1. Ba2Au3InAl4 in P-4m2: DFT (r2SCAN) electrons per atom (filled shells, Ba 5p) 5.9, band centre from the Fermi level (filled shells, Ba 5p) -13.29 eV, electrons per atom (filled shells, Au 5d) 9.6, band centre from the Fermi level (filled shells, Au 5d) -5.06 eV, electrons per atom (filled shells, In 5s) 1.1, band centre from the Fermi level (filled shells, In 5s) -5.86 eV
2. TlHgAlCl4 in C2/m: r²SCAN+rVV10 electrons per atom (filled shells, Tl 6s) 2.0, band centre from the valence band top (filled shells, Tl 6s) -3.72 eV, electrons per atom (filled shells, Tl 6p) 0.7, electrons per atom (filled shells, Hg 5d) 10, band centre from the valence band top (filled shells, Hg 5d) -4.40 eV, electrons per atom (filled shells, Al 3p) 1.5